Simulation summary

ωB97M-V//r2SCAN+rVV10 run on amorphous HfO2 surface bearing 6.7 OH groups per nm², reaction Ru(chd)(CO)3 → Ru(chd)(CO)2* + CO (Ru(chd)(CO)3 = tricarbonyl(1,3-cyclohexadiene)ruthenium), 1.19 nm² surface unit cell (remark: not checked against measurements; one patch of a glass that a learned potential made) finished: reaction energy from the separated reactants to the adsorbed products = -0.02 eV, E(separated products) − E(separated reactants) = -0.02 eV, desorption energy of the gaseous by-product = 0.00 eV
rev-vdW-DF2 run on the reaction Al(C2H5)3Cl* + TiCl3* → Al(C2H5)2Cl* + Ti(C2H5)Cl3* on Al-terminated γ-TiAl(110) (remark: this method puts whole depositions too far uphill) finished: reaction energy at infinite separation of the adsorbed species = -0.86 eV
r2SCAN+rVV10 run on W(110) + 5.3 Cl nm⁻² (terrace), etch step *WOCl2 + *Cl → WOCl3(g) (the W is an adatom, and takes Cl from the terrace), surface unit cell of 1.13 nm² (remark: not checked against measurements; the open-shell product is less sure) finished: reaction energy with the separated products as the final state = 5.15 eV, product desorption energy = 4.71 eV, energy to desorb the gaseous product from its lowest-energy adsorbed form found = 5.04 eV
PBE0-D3(BJ) on r2SCAN+rVV10 geometries run on amorphous SiCN:H with a hydrogen content of 39 at.% (simulation cell Si36N22C28H54), reaction Si-N + NH3 → Si-NH2 + H-N of one molecule with one Si-N bond, one site chosen for a low TS energy: bond length 1.77 Å, Si under attack bound to 3 N and 1 C, departing N bound to 3 Si at 118° and 122° from the bond (remark: the same calculation in r2SCAN+rVV10 missed its lab check on reaction energies; the glass is a bond-switching model) finished: energy of reaction from the separated gas molecule and glass, negative when energetically favored = -0.53 eV
r2SCAN+rVV10//rev-vdW-DF2 run on SiH3SiH2* dissociation into SiH3* and SiH2* on the Co/Si-terminated CoSi(100) surface (remark: not checked against measurements; the slab's lower magnetic state isn't used) finished: reaction energy at infinite separation of the adsorbed species = 0.17 eV
optB88-vdW//r2SCAN+rVV10 run on amorphous MoO3 with an OH density of 4.1 nm⁻², as a model of native Mo oxide, reaction O-H* + Hf(NMe2)4 → O-Hf(NMe2)3* + HNMe2 (Hf(NMe2)4 = tetrakis(dimethylamido)hafnium) at a full inhibitor layer of acetic acid (bound by AcOH + OH* → C2H3O2* + H2O; 4.1 per nm²), less one molecule per cell,, 1.46 nm² surface unit cell (remark: not checked against measurements; a structure isn't fully relaxed; its electronic state is in doubt; one patch of a glass that a learned potential made; the reference layer relaxed to a lower form) finished: reaction energy from the separated reactants to the adsorbed products = -2.86 eV
RPBE//rev-vdW-DF2 run on surface reaction cyclo[CH(SiI2)CHCHCHCH](ads) → Cp(ads) + SiI2(ads) on Si-terminated IrSi(011) in the b < a < c setting (remark: not checked against measurements) finished: reaction energy at infinite separation of the adsorbed species = -0.20 eV
optB88-vdW//rev-vdW-DF2 run on the reaction C2H5* → CH3* + CH2* on Pt(111) (remark: not checked against measurements) finished: reaction energy at infinite separation of the adsorbed species = 0.28 eV
RPBE//rev-vdW-DF2 run on cyclo[CH(SiI)CHCHCHCH]* → Cp(ads) + SiI* on the Ni/Si-terminated (111) surface of NiSi (remark: not checked against measurements) finished: reaction energy at infinite separation of the adsorbed species = -0.98 eV
optB88-vdW//rev-vdW-DF2 run on the reaction SiH3SiH2SiH2* → SiH2SiH2* + SiH3* on Si-terminated C54-TiSi2(111) (remark: not checked against measurements) finished: reaction energy at infinite separation of the adsorbed species = -0.16 eV
r2SCAN+rVV10 run on bare Ru(0001), reaction MoO2Cl2 → MoO2Cl* + Cl* at a full inhibitor layer of 3-hexyne (bound by hexyne → C6H9* + ½ H2; 3.2 per nm²), less one molecule per cell,, 1.57 nm² cell (remark: not checked against measurements) finished: reaction energy from the separated reactants to the adsorbed products = -2.79 eV
ωB97M-V//r2SCAN+rVV10 run on methylated amorphous SiO2 with 2.8 × 10¹⁴ Si-CH3/cm² and 1.4 × 10¹⁴ OH/cm² (SiOCH model), reaction RuCpEt(CO)2 → Ru(C5H5)Et(CO)* + CO (RuCpEt(CO)2 = dicarbonyl(cyclopentadienyl)(ethyl)ruthenium) at a full inhibitor layer of (dimethylamino)trimethylsilane (bound by SiMe3(NMe2) + H* → SiC3H9* + C2H7N; 0.7 per nm²), 1.45 nm² surface unit cell (remark: not checked against measurements; one patch of a glass that a learned potential made; the separated products may be too high; the slab may have a lower form) finished: E(separated products) − E(separated reactants) = 1.20 eV